First-principles data

With r2SCAN meta-GGA, we obtain for ScZrN2 [#123] a wavelength of the reflectance dip of 490 nm and a reflectivity at the bottom of the spectral dip of 1 %.
With r2SCAN meta-GGA, we obtain for SrCuSn2 [#63] a wavelength of the reflectance dip of 450 nm and a reflectivity at the bottom of the spectral dip of 45 %.
Calculations on Y5Au4Zn [#123] with r2SCAN meta-GGA yield a wavelength of the reflectance dip of 410 nm and a reflectivity at the bottom of the spectral dip of 33 %.
Calculations on Fe7Al2 [#164] with r2SCAN meta-GGA yield a wavelength of the reflectance dip of 400 nm and a reflectivity at the bottom of the spectral dip of 48 %.
With r2SCAN meta-GGA, we obtain for TiMn2B2 [#139] a wavelength of the reflectance dip of 660 nm and a reflectivity at the bottom of the spectral dip of 54 %.
Calculations on La4RhPtTe2 [#10] with r2SCAN+rVV10 yield a wavelength of the reflectance dip of 660 nm and a reflectivity at the bottom of the spectral dip of 26 %.
Calculations on LaMg2PtIn [I4mm] with r2SCAN meta-GGA yield a wavelength of the reflectance dip of 420 nm and a reflectivity at the bottom of the spectral dip of 44 %.
Calculations on SrPdAl5 [P4/mmm] with r2SCAN meta-GGA yield a wavelength of the reflectance dip of 720 nm and a reflectivity at the bottom of the spectral dip of 58 %.
With r2SCAN meta-GGA, we obtain for Sr2ZnSn3 [#25] a wavelength of the reflectance dip of 700 nm and a reflectivity at the bottom of the spectral dip of 37 %.
Calculations on Mg2Ni6BC [#225] with r2SCAN meta-GGA yield a wavelength of the reflectance dip of 430 nm and a reflectivity at the bottom of the spectral dip of 40 %.
Calculations on RuSi [#71] with r2SCAN meta-GGA yield a wavelength of the reflectance dip of 660 nm and a reflectivity at the bottom of the spectral dip of 37 %.
Calculations on Sc5Pd4Ag [#123] with r2SCAN meta-GGA yield a wavelength of the reflectance dip of 440 nm and a reflectivity at the bottom of the spectral dip of 22 %.
Calculations on V3Cr2Ga [P4/mmm] with r2SCAN meta-GGA yield a wavelength of the reflectance dip of 630 nm and a reflectivity at the bottom of the spectral dip of 52 %.
Calculations on Ba4Pd3 [I-43d] with r2SCAN meta-GGA yield a wavelength of the reflectance dip of 530 nm and a reflectivity at the bottom of the spectral dip of 34 %.
Calculations on Ca7Al3N2 [#65] with r2SCAN meta-GGA yield a wavelength of the reflectance dip of 620 nm and a reflectivity at the bottom of the spectral dip of 33 %.
Calculations on Sc6PdSi2 [#189] with r2SCAN meta-GGA yield a wavelength of the reflectance dip of 620 nm and a reflectivity at the bottom of the spectral dip of 40 %.